{"compound": "rutile tin(IV) oxide", "system": "(1 0 0) face, 7.2 Å film", "method": "GGA-PBEsol", "surface energy [J/m²]": 1.29}
{"compound": "HgZnSSe", "space_group": "P3m1", "system": "(11-20) surface, 8.1 Å film", "method": "GGA-PBEsol", "surface energy [J/m²]": 0.25}